Computed values

compound  system  method  remark  binding energy (positive if bound) relative to 2 separate atoms of interstitial H 7.2 Å into the 4H-SiC (Fermi level at the VBM of 4H-SiC) [eV]  binding energy (positive if bound) relative to 2 separate atoms of interstitial H 7.2 Å into the 4H-SiC (Fermi level at mid-gap of 4H-SiC) [eV]  binding energy (positive if bound) relative to 2 separate atoms of interstitial H 7.2 Å into the 4H-SiC (Fermi level at the CBM of 4H-SiC) [eV]
a regular C-C bond with added 2 H near the interface of SiO2 on the polar faces of 4H-SiC (model 4)  1.1 Å into the 4H-SiC from interface 1, the Si face, (0001), of 4H-SiC against SiO2  r²SCAN  one site in one model; the defect moves or rebonds away from this site; not checked against measurements  2.22  4.83  2.46